Simulation summary

Compound; Case; Theory; Shortest O_ads–C_surf bond distance [Å]
atomic O adsorbed on a free sheet of graphene; 0.77/nm² coverage; r²SCAN+rVV10; 1.45